Calculated properties

formula & symmetry & functional & remark & mean electron effective mass [electron masses] \\
\hline
ordered Ga0.5Al0.5Sb & #122 & GGA-PBEsol & doubtful & 0.05 \\
NaLiGeF6 & P312 & r²SCAN & - & 0.70 \\
CsNO2 & #44 & r²SCAN & doubtful & 3.93 \\
Li3Lu2ScS6 & P-31m & TASK & - & 0.73 \\
Cu6AsN & Fm-3m & SOGGA11 & - & 0.24 \\
CsInBr2 & #166 & r²SCAN & - & 0.48 \\
KNaMgSiS4 & #23 & GGA-PBEsol & - & 0.28 \\
Li4SrSb2 & #166 & r²SCAN & - & 0.38 \\
CdZn2SSe2 & #8 & rev-vdW-DF2 & - & 0.09 \\
Na2TiO3 & #44 & mBJ & doubtful & 6.55 \\
Cs2TiBr5I & #107 & DFT-LDA & doubtful & 1.49 \\
Ba2HgO2Br2 & #12 & MN15-L & - & 0.54 \\
NaLiSn2Br6 & R3 & r²SCAN & - & 0.90 \\
ordered CaCd0.5Zn0.5SeS & #5 & GGA-PBEsol & - & 0.21 \\
ordered Cs0.5Rb1.5PdH4 & #81 & SOGGA & - & 1.03 \\
RbKZn2F6 & Fm-3m & HLE17 & - & 0.52 \\
ordered Ga0.4In0.4Al0.2N & #166 & DFT-LDA & - & 0.25 \\
Li4NI & #166 & DFT-LDA & - & 0.37 \\
NaLiAgSb & F-43m & r²SCAN & - & 0.04 \\
SrPbO3 & #148 & HISS+SOC & - & 0.40 \\
ordered Ga0.5Al0.5BP2 & #38 & OFR2 & doubtful & 0.40 \\
ordered Mo0.5W0.5O3 & #85 & r²SCAN & doubtful & 0.29 \\
Fr2TlInBr6 & #225 & PBEsol+D3(BJ)-ATM+SOC & - & 0.26 \\
HfSi4C5 & #156 & HSE & - & 1.03 \\